RPBE//r2SCAN+rVV10 run on a-TiO2(101) (a = anatase), initially bare, with 3.4 O per nm² each replaced by 2 Br, reaction O(surface) + 2 HBr(g) → 2 Br(surface) + H2O(g), 1.16 nm² cell (remark: not checked against measurements) finished: mean reaction energy (from zero up to this coverage) = -0.06 eV, mean reaction energy (from 2.6 per nm² up to this coverage) = 0.66 eV
r2SCAN ΔSCF on r2SCAN+rVV10 geometries run on dehydrated a-SiO2 surface carrying free OH groups (1.4 per nm²) alongside strained, exposed Si atoms, C atom (in C5H13AlO; bonded to 3 H and Al; one of 2 alike) of reacted AlMe2(OiPr) (inserted into a surface Si-O bond), coverage 0.69 per nm² (remark: its lab check passed, but had no case like this; one small patch, and a learned potential made the glass; the surface is metastable, as it has a lower form; other products may be lower) finished: core-level C 1s binding energy (from the vacuum level of the adsorbate-free surface, calibrated to one measured line) = 288.99 eV
harmonic transition-state theory on rev-vdW-DF2 run on the reaction CH3C(CH)NC(CH3)(O)NC(CH2)CH2* → CH3C(CH)NC(CH3)NC(CH2)CH2* + O* on Cu(111) (remark: this method missed its lab check on barriers) finished: log10 of the forward rate constant in s⁻¹ (200 °C) = 9.7, log10 of the forward rate constant in s⁻¹ (300 °C) = 10.3, log10 of the forward rate constant in s⁻¹ (400 °C) = 10.7, log10 of the backward rate constant in s⁻¹ (300 °C, per site at unit coverages) = 4.1
a mean-field microkinetic model on r2SCAN+rVV10//rev-vdW-DF2 (worse than guessing on published processes) run on thermal ALD of IrAl on Al/Ir-terminated IrAl(110) from IrCp(CO)2, then Al(N(CH3)2)3, then H2, doses: 10 Pa for 2 s then 100 Pa for 10 s then 100 Pa for 10 s, with 5 s purges (remark: this model missed its lab check; the model has no sink for the precursor's carbon, so any that stays limits growth; self-limited growth, with solid C favoured; the cycles swing, perhaps falsely, and their mean is taken) finished: net Al growth per cycle (300 °C) = 3.4 atoms/nm², net Ir growth per cycle (300 °C) = 3.4 atoms/nm²
r2SCAN+rVV10//rev-vdW-DF2 run on reaction Ru(C6H6)(chd)* → Ru(cyclo[CH2CHCHCHCHCH])(C6H6)* + H* on Ru(0001) precovered with 1.3 chd per nm², 1.59 nm² cell, chd: 1,3-cyclohexadiene (remark: the same calculation in rev-vdW-DF2 missed its lab check on clean surfaces' barriers; the search may have missed a lower arrangement of the layer; any barrier to entering the layer is left out) finished: energy of the transition state relative to the gas-phase reactant = -0.45 eV
r2SCAN+rVV10 run on individual Cr atom on an uncovered TiN(100) substrate (remark: the program warned about an electronic state) finished: distance to the nearest N atom (at its lowest site) = 1.94 Å, height above the clean surface's outermost atom (at its lowest site) = 1.92 Å, Bader charge (at its lowest site) = 0.14 e, magnitude of its Hirshfeld spin moment (at its lowest site) = 4.13 μB
ωB97M-V//ωB97X-D3(BJ) run on gaseous AlMe(CH2Ph), name: (benzyl)(methyl)aluminium (remark: not checked against measurements) finished: adiabatic ionization energy (the cation is rearranged) = 5.60 eV
RPBE run on Ag diffusion along the Σ9 (221)[1-10] symmetric tilt grain boundary in fcc Au (remark: the same calculation in r2SCAN missed its lab check) finished: activation energy including any defect formation (along [1-10]) = 0.71 eV, activation energy including any defect formation (along [11-4]) = 0.80 eV
transition-state theory on r2SCAN-D4//PBE0-D3(BJ) run on gas-phase reaction Pt(MeCp)Me3 + NH3 → PtMe3(NH2) + MeCpH (remark: not checked against measurements; the saddle lies below the separated products; the barrier from the reactants' complex may be much higher) finished: log10 of the rate per molecule in s⁻¹ under 100 Pa of the co-reactant (200 °C) = -8.9, log10 of the rate per molecule in s⁻¹ under 100 Pa of the co-reactant (300 °C) = -7.0, log10 of the rate per molecule in s⁻¹ under 100 Pa of the co-reactant (400 °C) = -5.7
r²SCAN run on amorphous In-Ga-Zn oxide (In:Ga:Zn = 3:1:1), In atom (bonded to 6 O; 3.38 Å from the defect) at interstitial H (charge -1; as a hydroxyl; nearest metals In at 2.4 Å, In at 2.5 Å, In at 2.9 Å, Ga at 2.9 Å and Ga at 3.3 Å) (remark: such values missed their lab check, which had only other elements; a learned potential made the glass; metals trap two of the electrons, and in HSE06 such forms are almost never as stable as charge +1) finished: quadrupole coupling C_Q of ¹¹⁵In = 182 MHz, field-gradient asymmetry η = 0.67
optB88-vdW//r2SCAN+rVV10 run on clean molybdenum (110) surface, reaction MoCl5 → MoCl4* + Cl* at a full inhibitor layer of butylphosphonic acid (bound by BuPO3H2 → PC4H10O3* + ½ H2; 5.9 per nm²), less one molecule per cell,, 1.54 nm² cell (remark: not checked against measurements; a product has no bond to the surface, and might desorb; the inhibitors move aside, over an unknown barrier; the reference layer relaxed to a lower form) finished: reaction energy (from the separated reactants to the adsorbed products) = -1.76 eV
harmonic transition-state theory on rev-vdW-DF2 run on elementary step C2H4* → 2CH2* on CoSi(100) (Co/Si-terminated) (remark: this method missed its lab check on barriers) finished: log10 of the forward rate constant in s⁻¹ (200 °C) = 1.4, log10 of the forward rate constant in s⁻¹ (300 °C) = 3.3, log10 of the forward rate constant in s⁻¹ (400 °C) = 4.6, log10 of the backward rate constant in s⁻¹ (300 °C, per site at unit coverages) = 8.8, log10 of the reaction probability per collision from the gas (300 °C) = -1.9